AlMe2Cl adsorbed on amorphous SiO2 with 4.1 F per nm², undissociated, 0.69 molecules/nm² / RPA@PBEsol//r2SCAN+rVV10 (remark: not checked against measurements; one small patch, and a learned potential made the glass; counts from the monomer, though the vapour can be largely dimers; the surface is metastable, as it has a lower form; at best metastable, as a reacted form is lower in r2SCAN+rVV10) / adsorption energy (negative if bound): -0.49 eV
Ti(OMe)4 adsorbed on fluorinated α-Al2O3(0001), with 15.3 bridging F per nm², undissociated, 0.73 molecules/nm² / rev-vdW-DF2//r2SCAN+rVV10 (remark: not checked against measurements; counts from the monomer, though the vapour can be largely dimers) / adsorption energy (negative if bound): -0.44 eV
CH3F on the Ru(0001) surface covered by one monolayer of H occupying fcc threefold hollows, undissociated, 0.99 molecules/nm² / r2SCAN+rVV10 (remark: not checked against measurements) / adsorption energy (negative if bound): -0.22 eV
SiMe3(NHSiMe3) adsorbed on bare monoclinic ZrO2(-111), coverage 0.75 per nm², intact / rev-vdW-DF2//r2SCAN+rVV10 (remark: not checked against measurements; at best metastable, as a reacted form is lower in r2SCAN+rVV10) / adsorption energy (negative if bound): -1.10 eV
NF3 on the 0.5 ML threefold-O (2×1) precovered Mo(110) surface, undissociated, 0.89 molecules/nm² / rev-vdW-DF2 (remark: not checked against measurements; at best metastable, as a reacted form is lower in r2SCAN+rVV10) / adsorption energy (negative if bound): -0.20 eV
Si2Cl6 adsorbed on amorphous HfO2 with 6.7 OH per nm², coverage 0.84 per nm², intact / rev-vdW-DF2//r2SCAN+rVV10 (remark: not checked against measurements; one small patch, and a learned potential made the glass; at best metastable, as a reacted form is lower in r2SCAN+rVV10) / adsorption energy (negative if bound): -1.42 eV
TaCl5 adsorbed on clean Si(100)-(2×2), primitive cell, buckled dimers, undissociated, 0.85 molecules/nm² / r2SCAN+rVV10 in VASP (remark: this method missed its lab check; partly dissociated, with a bond stretched by over 18%; at best metastable, as a reacted form is lower in r2SCAN+rVV10) / adsorption energy (negative if bound): -2.24 eV
adsorbed H2S on a bare β-Si3N4 (10-10) surface, undissociated, 0.76 molecules/nm² / RPBE-D3//r2SCAN+rVV10 (remark: not checked against measurements) / adsorption energy (negative if bound): -1.06 eV